DFT results

Cd₂Si₂Bi₃Sb (C2) | PBEsol | lowest zone-centre optic mode frequency (negative when imaginary): 18.57 cm^-1
ordered Hg₀.₂Zn₀.₈S₀.₈Te₀.₂ (R3m) | PET-MAD-S 1.6+D3(BJ) (machine-learned potential) | single-crystal elastic constant C44: 21.17 GPa | Poisson's ratio (Hill): 0.328 | longitudinal sound speed in the polycrystalline material: 4.310 km/s | speed of sound (shear waves, polycrystal): 2.182 km/s | θD from elastic constants: 259.4 K
dimagnesium silicate (P3̄m1), (0001) biaxial strain, ε = +3% | HSE06 | calculated band gap: 6.33 eV [lab value: unstrained Mg2SiO4 (forsterite, Pnma): band gap = 8.8 eV]
Ag₂HgBr₂I₂ (P1) | GFN1-xTB (tight binding) (remark: without LO-TO splitting) | highest phonon wavenumber at q = 0 (without LO–TO splitting): 160 cm^-1
Sc₂Zn (Cmcm) | r2SCAN | lowest zone-centre optic mode frequency (negative when imaginary): 47.82 cm^-1
SrYAl₄ (F4̄3m) | PBEsol | density of electronic states g(E) within roughly 0.4 eV on either side of the Fermi level: 0.543 states/eV per atom
ordered Cs₂Se₀.₅Te₀.₅ (R3̄m) | HLE16 | calculated band gap: 3.11 eV
NbAg₄ (I4/m), (001) biaxial strain, ε = -3% | PBEsol | density of electronic states g(E) within roughly 0.2 eV on either side of the Fermi level: 0.786 states/eV per atom | E(ε) − E(0): 13.84 meV per atom | mean biaxial stress (tension positive): -5.341 GPa
Hg2SiSe2S2 (P1) | PBEsol | formation enthalpy: -0.36 eV/atom
MgSc₂SiO₆ (R3) | SevenNet-0 (machine-learned potential) (remark: without LO-TO splitting) | highest phonon wavenumber at q = 0 (without LO–TO splitting): 698 cm^-1
Ga2Al2BP5 (R3m), +0.5% biaxial strain in the (10-10) plane | r2SCAN | average volume per atom: 18.8 A^3/atom
magnesium orthovanadate (Cmce), +1.2% uniaxial strain parallel to [001] | PBE0 | calculated band gap: 5.73 eV [lab value: unstrained Mg3V2O8 (Cmce): optical gap = 3.85 eV (fundamental absorption boundary, optical absorption)]